DFT results

A Ga atom (bonded to 5 O; 3.34 Å from the defect) at an O vacancy holding two H (charge 0; as two H on metals; the missing O was bonded to 1 In and 2 Ga; nearest metals Ga at 1.6 Å, In at 2.2 Å, Ga at 2.5 Å, Zn at 2.9 Å and Ga at 3.6 Å) in InGaZnO₄ in a low-density amorphous state at 5.53 g/cm³ was studied in LAK on r²SCAN geometries (remark: such values missed their lab check; a learned potential made the glass), where its ⁷¹Ga QCC (C_Q) equals 20.2 MHz.